Calculated properties

Calculations on Ga4NAs2Sb (space group I-42m) (at 0.5 GPa) with r2SCAN meta-GGA yield a cell volume per atom of 20.3 A^3/atom.

Calculations on hexagonal Pd₆GeSi₂ (space group P-6, no. 174) with DFT (PBEsol) yield a cell volume per atom of 14.2 A^3/atom.

Calculations on monoclinic ordered Ta₀.₅Nb₀.₅Ga (space group Pm, no. 6) with DFT-LDA yield a cell volume per atom of 15.8 A^3/atom.

Calculations on tetragonal ZrIrPtZn (space group I-4m2, no. 119) with DFT (PBEsol) yield a cell volume per atom of 15.6 A^3/atom.